DFT results

| compound | space group | case | method | remark | result | measured |
|---|---|---|---|---|---|---|
| TiNi$_4$ | I4/m, No. 87 | - | optPBE-vdW | - | volume 11.8 Å³/atom | - |
| CaGa$_2$Se$_4$ | P$\bar{4}$2m, No. 111 | - | DFT-HSE06 | - | density 4.025 g/cm³; mean distance to the nearest neighbour 2.488 Å; lattice constant a 5.489 Å; lattice constant c 6.783 Å; mean distance from the Ca site to its 4 nearest neighbours 2.836 Å | CaGa2Se4 (BaIn2Se4 type, Fddd): density = 4.68 g/cm³ (directly measured density) |
| Ta$_3$TiN$_2$ | P3m1, No. 156 | - | PET-OMat-S (machine-learned potential) | - | formation energy -1.00 eV/atom | - |
| TiHf$_2$Ge$_6$ | C222, No. 21 | - | DFT-PBEsol | - | formation energy -0.52 eV/atom | - |
| Ti3HfC3N | Amm2 | - | DFT-PBEsol | without LO-TO splitting | highest zone-center phonon 754 cm-1 | - |
| c-BP | - | - | r2SCAN+D3(BJ)-ATM | - | theoretical band gap 1.40 eV | band gap = 2.0 eV (zinc blende) |
| Rb$_4$AlGa$_3$Si$_2$Ge$_2$ | Imm2, No. 44 | uniaxial strain ε = +2.4% along [001] | DFT-PBEsol | - | theoretical band gap 0.00 eV | - |
| ZrRu$_4$Si$_3$ | P4/mmm, No. 123 | - | DFT-HSE06 | - | density of states within about 0.2 eV of the Fermi level 0.073 states/eV per atom | - |
| KNaTa$_2$O$_6$ | Fm$\bar{3}$m, No. 225 | - | DFT-PBEsol | - | formation energy -2.73 eV/atom | - |
| Mg$_2$HgPb | Fm$\bar{3}$m, No. 225 | - | DFT-PBEsol | - | shear modulus (Hill average) 16.59 GPa; Young's modulus (Hill average) 44.72 GPa; elastic constant C11 78.08 GPa; elastic constant C12 34.24 GPa; elastic constant C44 13.76 GPa; Poisson's ratio (Hill average) 0.347 | - |
| alpha-Si$_3$N$_4$ | - | - | G0W0+BSE | - | refractive index at 589 nm with excitons 2.064 | refractive index = 2.1 (α, single crystal) |
| CsNa$_4$H$_5$ | C2/m, No. 12 | - | DFT (LDA) | - | volume 16.1 Å³/atom | - |
| AgAlGeS4 | I-4 | - | DFT-HSE06 | - | hole mass (harmonic mean over directions) 1.166 m_e | - |
| ScZr2ZnN | P4/mmm | - | PET-OMat-S (machine-learned potential) | - | bulk modulus 129 GPa | - |
| Ga3AlN2Sb2 | R3m | - | MS-B86bl | doubtful: it includes the strain energy of another functional's geometry | formation energy 0.21 eV/atom | - |
| η-AuSn4 | Ccce | +1.6% uniaxial strain along [001], other dimensions held | HSE12+SOC | - | density of states within about 0.2 eV of the Fermi level 0.375 states/eV per atom; energy relative to the unstrained cell 1.918 meV/atom; uniaxial stress, positive in tension 1.537 GPa | - |